DFT results

1. Cs₃PtH₅ (cesium platinum hydride) (P4/mbm, #127): r2SCAN shifted to the HSE06 gap RI at 589 nm (polarization ⊥ c) 1.89, RI at 589 nm (along c) 1.90